Mo1 S2 Se2 Ti1 (P3m1) (+3% [11-20] uniaxial strain) was studied in LDA, where its DOS within ~0.2 eV of E_F equals 0.298 states/eV per atom, its E_strain equals 7.599 meV/atom and its σ (uniaxial, tension positive) equals 4.274 GPa.
Within mBEEF, As2 Co2 Ti1 (P-3m1) (+0.5% [1-100] uniaxial strain) is found to have a DOS within ~0.2 eV of E_F of 0.684 states/eV per atom.
Co2 In1 Ni1 (P4/mmm) was studied in HSEsol, where its DOS within ~0.2 eV of E_F equals 0.311 states/eV per atom, its near-E_F spin polarization equals -12.15 % and its largest local magnetic moment (spin contribution) equals 2.183 Bohr magnetons.
Co2 Ga1 Mn4 Si1 (P-4m2) was studied in r²SCAN, where its DOS within ~0.2 eV of E_F equals 0.834 states/eV per atom, its near-E_F spin polarization equals -12.45 % and its largest local magnetic moment (spin contribution) equals 2.738 Bohr magnetons.
Hf5 Pd2 (I4/mmm) was studied in PBEsol, where its DOS within ~0.2 eV of E_F equals 1.130 states/eV per atom.
Within PBEsol, Co5 Pd1 Pt2 (R3m) (lattice parameters set to Co5PdNi2 values) is found to have a DOS within ~0.2 eV of E_F of 1.074 states/eV per atom, a near-E_F spin polarization of -46.04 % and a largest local magnetic moment (spin contribution) of 1.707 Bohr magnetons.
Within LDA, Al1 Ir2 Nb1 (Fm-3m) is found to have a DOS within ~0.2 eV of E_F of 1.437 states/eV per atom and an average Fermi velocity of 2.324 10⁵ m/s.
RhIrNi2Al4 (Pmm2) was studied in TPSS, where its DOS within ~0.2 eV of E_F equals 0.404 states/eV per atom.
2H-niobium disulfide (P63/mmc) ([11-20] axis strained by +2%, remaining dimensions unchanged) was studied in r2SCAN+D3(BJ), where its DOS within ~0.2 eV of E_F equals 0.920 states/eV per atom, its E_strain equals 4.041 meV/atom and its σ (uniaxial, tension positive) equals 3.546 GPa.
Ba1 Pd2 Si2 (P4/nmm) was studied in MS-B86bl, where its DOS within ~0.2 eV of E_F equals 0.486 states/eV per atom.
Within r²SCAN, Co4 Sn1 U1 (F-43m) (+0.5% [111] uniaxial strain) is found to have a DOS within ~0.2 eV of E_F of 1.085 states/eV per atom, an E_strain of 0.217 meV/atom and a σ (uniaxial, tension positive) of 1.005 GPa.
Au2 Cu3 Y3 (P-62m) was studied in r²SCAN, where its DOS within ~0.2 eV of E_F equals 0.754 states/eV per atom.
Within r²SCAN, Ru1 Y1 (Pm-3m) is found to have a DOS within ~0.2 eV of E_F of 0.676 states/eV per atom and an average Fermi velocity of 6.902 10⁵ m/s.
Hf2 Pt3 (Cmcm) was studied in SOGGA, where its DOS within ~0.2 eV of E_F equals 0.460 states/eV per atom.
Within r2SCAN+SOC, Co4 Ni1 Pd1 (P-6m2) is found to have a DOS within ~0.2 eV of E_F of 0.579 states/eV per atom, a largest local magnetic moment (spin contribution) of 1.941 Bohr magnetons and a magnitude of the largest atomic orbital magnetic moment of 0.078 Bohr magnetons.
Al2 Ir1 Mg4 Pt1 (P-6m2) ((0001) in-plane biaxial strain of -2%) was studied in HSE06 (remark: doubtful), where its DOS within ~0.2 eV of E_F equals 0.291 states/eV per atom.
Within LDA, Ge2 Se6 Te1 (C2/m) ((010) in-plane biaxial strain of +1.6%) is found to have a DOS within ~0.2 eV of E_F of 0.188 states/eV per atom.
VMoS2Se2 (R3m) was studied in r2SCAN+D3(BJ), where its DOS within ~0.2 eV of E_F equals 0.163 states/eV per atom, its near-E_F spin polarization equals -63.44 % and its largest local magnetic moment (spin contribution) equals 1.013 Bohr magnetons.
Ba1 Sn1 (R-3m) was studied in LDA (remark: doubtful), where its DOS within ~0.2 eV of E_F equals 0.852 states/eV per atom and its average Fermi velocity equals 5.356 10⁵ m/s.
Within PBEsol, Zr2IrNiGe4 (Pm) (+3% uniaxial strain along [001], other dimensions held) is found to have a DOS within ~0.2 eV of E_F of 0.377 states/eV per atom, an E_strain of 9.936 meV/atom and a σ (uniaxial, tension positive) of 6.199 GPa.
Within r2SCAN+SOC, Ba1 Ga1 Mn1 Pd1 (R3m) is found to have a DOS within ~0.2 eV of E_F of 0.358 states/eV per atom, a largest local magnetic moment (spin contribution) of 3.984 Bohr magnetons and a magnitude of the largest atomic orbital magnetic moment of 0.010 Bohr magnetons.
Cu1 Sb1 Te1 (Pmn21) was studied in r2SCAN+D3(BJ), where its DOS within ~0.2 eV of E_F equals 0.363 states/eV per atom.
Within r²SCAN, MnPtNi4 (C2/m) is found to have a DOS within ~0.2 eV of E_F of 0.716 states/eV per atom, a near-E_F spin polarization of -55.32 % and a largest local magnetic moment (spin contribution) of 3.629 Bohr magnetons.
Sc2CrAg (P4/mmm) was studied in r²SCAN, where its DOS within ~0.2 eV of E_F equals 0.821 states/eV per atom, its average Fermi velocity equals 2.897 10⁵ m/s, its near-E_F spin polarization equals -35.58 % and its largest local magnetic moment (spin contribution) equals 2.616 Bohr magnetons.